When Bi2OSr4 in P21/m, No. 11 is calculated with r²SCAN and r²SCAN+rVV10, the high-frequency relative permittivity is 8.96, the ionic contribution to the dielectric constant is 9.71, the refractive index n is 2.99, the birefringence magnitude is 0.161, the sub-gap reflectivity R is 0.249 and the electronic polarizability is 41.1 Å³ per formula unit.